When the Si_C–N_C pair in 4H-SiC (P6_3mc) (4H polytype, charge 0, spin 1/2, on the hexagonal site of C and the quasi-cubic site of C, about Cs symmetry, nucleus: Si with 3 C at 1.87 to 1.90 Å and 1 N at 1.88 Å, 2.78 Å from the atom with the most spin) is calculated with r2SCAN on HSE06 geometries (remark: this charge is never the stable one), the net spin on the atom (in its Voronoi cell) is 0.095 electrons.

When Ca on Hf's site next to W on Hf's site in monoclinic HfO2 (P21/c) (charge -2, spin 1, about C1 symmetry, nucleus: Hf with 7 O at 2.06 to 2.25 Å, 3.41 Å from the atom with the most spin) is calculated with PBEsol on HSE06 geometries, the net spin on the atom (in its Voronoi cell) is 0.009 electrons.

When the N_i–Bi_Si pair in diamond cubic Si (charge +1, spin 1/2, about Cs symmetry, nucleus: Si with 4 Si at 2.36 Å, 9.56 Å from the atom with the most spin) is calculated with PBEsol on HSE06 geometries (remark: sensitive to the k-mesh), the net spin on the atom (in its Voronoi cell) is 0.019 electrons.

When Mn_Sn in rutile SnO2 (charge -1, spin 2, about C2h symmetry, nucleus: Sn with 6 O at 2.00 to 2.08 Å, 3.71 Å from the atom with the most spin, mean of 2 alike) is calculated with PBEsol on HSE06 geometries, the net spin on the atom (in its Voronoi cell) is 0.003 electrons.